## Ba$_{3}$Fe$_{2}$RhO$_{9}$ in P6$_{3}$mc, #186
HSE06 results
calculated direct gap E$_{g}$^dir: 1.06 eV

## C$_{17}$H$_{15}$BrO$_{4}$ in Pc, #7
r²SCAN+rVV10 results
calculated direct gap E$_{g}$^dir: 3.12 eV